Calculated properties

Sn2SSe (P4/mmm) by revPBE -> volume 27.1 Å³ per atom